Computed values

Formula  Symmetry  Functional  Energy of mixing from LaCr2Si2C and LaCr2Ge2C in the P4/mmm structure [meV/atom]
LaCr2SiGeC  P4mm  MACE-MPA-0 (machine-learned potential)  3.128